Simulation summary

## gaseous Ga(iPr)⁺, doublet, cation of: isopropylgallium
ωB97X-D3(BJ) results
zero-point energy correction: 2.488 eV

## B2 PdCu in Pm-3m, cubic
r²SCAN + SOC results
remark: not checked against measurements
total Fermi surface area, summed over both spins: 30.4 Å⁻²
average carrier speed at the Fermi level: 7.00 ×10⁵ m/s
g(E_F), electronic density of states per atom at the Fermi level: 0.604 states/(eV atom)

## rutile magnesium difluoride in P42/mnm, tetragonal, Y-for-Mg substitution, each chemical potential set to the energy per atom of the pure element
r²SCAN with HSE06 band edges results
remark: not checked against measurements
formation energy for E_F in the middle of the band gap: -1.84 eV
preferred defect charge q with the electron chemical potential at mid-gap: 1 e

## a-SiO2 with a surface OH coverage of 4.1 per nm², reaction O-H* + MoCp2H2 → O-MoH(C5H5)2* + H2 (MoCp2H2 = bis(cyclopentadienyl)dihydridomolybdenum) at a full inhibitor layer of (dimethylamino)trimethylsilane (bound by SiMe3(NMe2) + H* → SiC3H9* + C2H7N; 2.8 per nm²), less one molecule per cell,, 1.45 nm² supercell, gas pressure 10 Pa
transition-state theory on ωB97M-V//r²SCAN+rVV10 results
remark: not checked against measurements; a spectator ligand has slipped on or left its metal; one patch of a glass that a learned potential made; the slab has a lower form; with estimated vibrations
log₁₀ of the net reaction rate per surface site (s⁻¹) at 150 °C, side reactions ignored: -23.0
log₁₀ of the net reaction rate per surface site (s⁻¹) at 250 °C, side reactions ignored: -18.7
log₁₀ of the net reaction rate per surface site (s⁻¹) at 350 °C, side reactions ignored: -15.7

## 4H-carborundum in P63mc, hexagonal, interstitial Ni
DD-RSH-CAM results
d_min(Ni–C), q = +2: 2.08 Å
d_min(Ni–C), q = +1: 1.95 Å
d_min(Ni–C), q = 0: 1.98 Å

## (100) surface of Si0.5Ge0.5 whose dimers each carry OH on silicon and H on germanium, on alternate sides of the row, etch step (*Ge)(*GeH)(*Si)Si(OH) + H2O(g) + H2O(g) → (*GeH)(*Si)Si(OH)2 + *GeH + H2O(g) (H2O breaking the Si-Ge back bond, with a second H2O as the proton's relay), silicon atom with starting bonds of 1.66 Å to oxygen, 2.36 Å to silicon and 2.39 and 2.47 Å to germanium, losing the 2.39 Å bond, 1.22 nm² simulation cell
HSE06-D3(BJ)//r²SCAN+rVV10 with a ωB97M-V cluster correction results
remark: r2SCAN+rVV10 missed its lab check on barriers; a higher saddle may lie on the way; a lower path may exist; one random arrangement of the alloy
barrier height ΔE‡ above the adsorbed pre-reaction complex: 1.91 eV
saddle-point energy relative to the separated-reactant asymptote: 0.67 eV
ΔE‡_rev (adsorbed products → TS): 1.63 eV

## the reaction SiC(CH3)(NCH3)2* → Me-amd* + Si* on Ru(10-11), Me-amd: N,N'-dimethylacetamidinate
harmonic transition-state theory on optB88-vdW//rev-vdW-DF2 results
remark: the same calculation in rev-vdW-DF2 missed its lab check on barriers
log10(k_f/s⁻¹) at 200 °C: 12.3
log10(k_f/s⁻¹) at 300 °C: 12.4
log10(k_f/s⁻¹) at 400 °C: 12.5
log10 of the reverse rate constant in s⁻¹ at 300 °C, per site at unit coverages: -0.9

## gaseous MoMe6, name: hexamethylmolybdenum
binary-encounter-Bethe (BEB) theory on Hartree-Fock orbitals with an ωB97M-V threshold results
remark: not checked against measurements; Hartree-Fock's electronic state may differ from DFT's
ionization rate constant K_iz for Maxwellian electrons at T_e = 2 eV: 5.8e-16 m³/s
ionization rate constant K_iz for Maxwellian electrons at T_e = 3 eV: 4.7e-15 m³/s
ionization rate constant K_iz for Maxwellian electrons at T_e = 5 eV: 3.1e-14 m³/s
ionization rate constant K_iz for Maxwellian electrons at T_e = 10 eV: 1.6e-13 m³/s

## indium(III) phosphide, Al-for-In substitution, neutral charge state, defect density 1×10²⁰ cm⁻³
PBEsol (partly with r²SCAN force constants) + T-matrix and Boltzmann transport results
remark: the same calculation in r2SCAN missed its lab check
lattice thermal conductivity (LTC) at T = 200 K: 41.5 W/mK
lattice thermal conductivity (LTC) at T = 400 K: 21.7 W/mK
lattice thermal conductivity (LTC) at T = 600 K: 13.9 W/mK

## amorphous InGaZnO4 (cooled at 270 K/ps), In atom (with a share of the trapped electrons; neighbours O at 2.05, 2.21, 2.23, 2.26 and 2.39 Å; nearest metal In at 2.83 Å; 3.67 Å from the defect) at interstitial H (charge -1; as a hydroxyl; nearest metals Ga at 2.5 Å, In at 2.7 Å, Zn at 3.0 Å, In at 3.4 Å and In at 3.5 Å)
HSE06 ΔSCF on r²SCAN geometries results
remark: not checked against measurements; a learned potential made the glass; it may ionize in a larger cell; metals trap two of the electrons, and in HSE06 such forms are almost never as stable as charge +1; without the cell's charged background, about 0.2 eV higher per unit of positive charge
ΔE_B(In 3d) with respect to the pristine-film In average: -0.69 eV

## Si(111), with one H on each top Si atom, etch step I(g) → I (on the site's own Ge), with the surface's Ge-I parted (the first reaction of I• near the Ge-Si back bond of (*Si)GeI3), 1.15 nm² cell
RPBE//r²SCAN+rVV10 results
remark: not checked against measurements; without the halogen atom's spin-orbit coupling
E_ads of the reactant prior to reaction (more negative = stronger binding): -0.22 eV
reaction energy from the separated reactants to the product: -0.21 eV

## amorphous In-Ga-Zn oxide (In:Ga:Zn = 1:1:2), O atom (bonded to 1 In, 1 Ga and 1 Zn; 3.08 Å from the defect) at interstitial H (charge +1; as a hydroxyl; nearest metals Zn at 2.3 Å, Zn at 2.5 Å, Ga at 2.5 Å, In at 2.9 Å and Ga at 3.0 Å)
r2SCAN results
remark: not checked against measurements; a learned potential made the glass; without the cell's charged background, about 0.2 eV higher per unit of positive charge; with the core hole its sign may differ
initial-state chemical shift of the O 1s binding energy from its mean in the defect-free film: -0.21 eV
initial-state O 1s core-level binding energy shift relative to the same atom in the defect-free structure: 0.09 eV

## dissociative electron attachment to gas-phase SiH2=NH giving H⁻ + SiH2N, parent molecule: silanimine
ωB97M-V//ωB97X-D3(BJ) results
remark: not checked against measurements
reaction threshold energy from thermochemistry at 0 K: 3.87 eV

## gaseous InMe2(NEt2)⁺, doublet, cation of: (diethylamido)dimethylindium
ωB97X-D3(BJ) results
zero-point energy correction: 5.697 eV

## amorphous mixed oxide of indium, gallium and zinc in the atomic proportions 1:1:4, O atom (bonded to 1 In, 1 Ga and 2 Zn; 3.19 Å from the defect) at an O vacancy (charge 0; the missing O was bonded to 1 In and 3 Zn; nearest metals Zn at 1.5 Å, Zn at 1.7 Å, Zn at 1.8 Å, In at 2.3 Å and Zn at 3.3 Å)
r2SCAN results
remark: not checked against measurements; a learned potential made the glass; with the core hole its sign may differ
initial-state chemical shift of the O 1s binding energy from its mean in the defect-free film: -0.06 eV
initial-state O 1s core-level binding energy shift relative to the same atom in the defect-free structure: 0.12 eV

## HCN adsorbed on Si-terminated t-WSi2(112)
RPBE//rev-vdW-DF2 results
remark: the same calculation in rev-vdW-DF2 missed its lab check; the surface itself rearranges
surface binding energy of the adsorbate, E_b (negative if bound): -0.82 eV
formation energy referenced to gas-phase CH4, NH3 and H2: 2.38 eV

## the gas-phase reaction Al(CH3CH(CH2)CH3)2(Me-amd) → Al(CH3CH(CH2)CH3)(Me-amd) + CH3CH(CH2)CH3, Me-amd: N,N'-dimethylacetamidinate
a collision-limit estimate on r²SCAN-D4//PBE0-D3(BJ) with Lindemann falloff results
remark: not checked against measurements
decadic logarithm of the maximum rate coefficient in s⁻¹ at 300 °C in 100 Pa of N2: -7.4

## clean (100) surface of germanium with p(2×2) ordering of buckled dimers, C atom (in C2H5Zn; bonded to 3 H and C) of reacted ZnEt2 (split into C2H5Zn (on Ge) and C2H5 (on Ge)), adsorbate coverage of 0.78 per nm²
r²SCAN ΔSCF on r²SCAN+rVV10 geometries results
remark: its lab check passed, but had no case like this; other products may be lower
binding energy E_b of the carbon 1s level with respect to the vacuum level of the surface without adsorbates (calibrated to one measured line): 289.08 eV

## free-standing HfO2 slab (parent phase: polar orthorhombic Pca21, orientation: (011), cation layers: 5), polar axis along c, clean surfaces
one-shot HSE06 on r²SCAN+rVV10 orbitals and geometries results
remark: not checked against measurements; includes the effect of the field from its faces' net charge
slab energy in excess of the bulk crystal divided by the total area of both surfaces: 1.746 J/m^2
E − E(bulk monoclinic P21/c): 881.4 meV per cation

## fluorine substituting for oxygen in amorphous indium gallium oxide with In:Ga = 1:1, n-type limit (E_F at the CBM), chemical potentials set by ½F2 and ½O2, original first shell of the O site: Ga at 2.02 Å, In at 2.09, 2.17 and 2.33 Å
HISS results
remark: a learned potential made the glass; not checked against measurements; one site in one model
E_form, charge state +1: 0.01 eV

## oxidation of the Ge–H bond in the SiGe cluster model Ge(SiH3)2F–H by HO2⁻ in water, 3 more waters included explicitly, 1 mol dm⁻³ etchant, oxidation proceeds stepwise
ωB97M-V/SMD//B3LYP-D4 results
remark: this method missed its lab check
electronic energy of the pre-reaction complex with respect to the separated reactants: -38.2 kJ/mol
electronic energy ΔE of the addition intermediate referenced to the free reactants: -79.5 kJ/mol
electronic energy ΔE of the product complex referenced to the free reactants: -456.9 kJ/mol

## cyclo[CH(SiCl)CHCHCHCH] adsorbed on Ni/Si-terminated NiSi(010) (axes b < a < c)
r²SCAN+rVV10//rev-vdW-DF2 results
remark: the same calculation in rev-vdW-DF2 missed its lab check
ΔE_f [HCl(g)/SiH4(g)/CH4(g)/H2(g) reference]: 2.97 eV

## rocksalt-structured Al0.83Sc0.17N with substitutional Lu at a cation fraction of 4.17%, cell and ions relaxed to zero stress, single Al38Sc8Lu2N48 SQS cell
r²SCAN+rVV10 results
remark: not checked against measurements
cell parameter a: 4.165 Å

## elementary step Ti(CH3)Cl* → TiCl* + CH3* on TiN(100) with mixed N/Ti termination
rev-vdW-DF2 results
titanium-carbon distance in the activated complex (bond being broken): 4.05 Å
imaginary frequency of the transition state (magnitude, rigid slab): 41 1/cm
Bader charge on the adsorbate in the transition state (net): -0.24 e
ZPE(TS) − ZPE(reactant state): -0.01 eV

## (110)Si/SiO2 structure, Si atom (bonded to 3 Si at 2.32 Å; 0.0 Å from the defect's centre; 1.3 Å into the Si from the interface) at a Si dangling bond (backed by three Si, a centre of the Pb family) (charge +1; 1.3 Å into the Si from the interface) in a stack
HSE06 results
remark: one small model of the interface
q_Si (IAO, ground state): 0.13 e

## SiClF3* dissociation to SiF3* + Cl* over the Ru/Si-terminated CsCl-type RuSi(110) slab
harmonic transition-state theory on RPBE//rev-vdW-DF2 results
log10 of the reverse rate constant in s⁻¹ at 300 °C, per site at unit coverages: 0.6
log10 of the reaction probability per incident gas molecule at 300 °C: -14.2

## nickel monoaluminide in Pm-3m, cubic, Si-for-Ni substitution
PBEsol on r²SCAN geometries results
remark: not checked against measurements
defect formation energy of dissolved Si, chemical potentials fixed by bulk Si and bulk Ni: 1.93 eV

## polar Pca2₁ phase of HfO2 with 3.12 cat.% Cd and compensating vacancies on 1.56% of O sites, no applied stress, Hf31CdO63 quasirandom supercell (one configuration), homogeneous reversal via polar-spacer layer interchange
PBEsol results
remark: not checked against measurements; another path to the same state is lower
polarization switching barrier: 98.7 meV per formula unit

## a-Si:H (10% H, H12Si108 cell), reaction Si-Si + H2 → Si-H + H-Si of one molecule with one Si-Si bond, one Si–Si bond (2.34 Å) chosen for a low-lying TS, with 4 Si around the attacked atom and 4 Si around the leaving atom, whose other bonds lie at 93°, 104° and 139° to it
rev-vdW-DF2 on r²SCAN+rVV10 geometries results
remark: barely checked against measurements; a learned potential made the glass; other bonds change too; some cells of the glass have a lower form; probably about 0.2 eV too low, to judge by coupled cluster on molecules; the highest of 3 saddles
TS energy (relative to the isolated molecule and bare glass): 0.94 eV

## Cu native-oxide surrogate, Cu2O(100) with 5.6 bridging OH per square nanometer, reaction O-H* + Ru(chd)(CO)3 → O-Ru(CO)3(chd·H)* (Ru(chd)(CO)3 = tricarbonyl(1,3-cyclohexadiene)ruthenium), 1.43 nm² of surface per supercell
HSE06-D3(BJ)//r²SCAN+rVV10 results
remark: not checked against measurements
adsorbed-product state energy with respect to the isolated reactants: 0.21 eV

## gaseous Mo(CO)4(OH2), name: aquatetracarbonylmolybdenum
ωB97M-V without VV10//ωB97X-D3(BJ) results
remark: not checked against measurements
mean electronic polarisability at zero frequency: 17.2 Å3

## amorphous In-Zn oxide (In:Zn = 1:3), Zn atom (neighbours O at 1.91, 1.91 and 1.92 Å; H at 1.80 Å; nearest metal Zn at 2.84 Å; 1.8 Å from the defect) at an O vacancy holding two H (charge +1; as two H on metals; the missing O was bonded to 1 In and 3 Zn; nearest metals In at 1.9 Å, Zn at 2.1 Å, Zn at 2.2 Å, Zn at 2.4 Å and In at 3.3 Å)
r2SCAN results
remark: a learned potential made the glass; the structure isn't a minimum in HSE06; the isotropic part lacks core polarization; this form is never the stable one in HSE06
isotropic ⁶⁷Zn hyperfine coupling constant: -31.6 MHz
smallest-magnitude ⁶⁷Zn A-tensor principal component: -18.4 MHz
intermediate-magnitude principal value of the ⁶⁷Zn hyperfine tensor: -33.9 MHz
largest-magnitude principal component of the zinc-67 hyperfine interaction: -42.5 MHz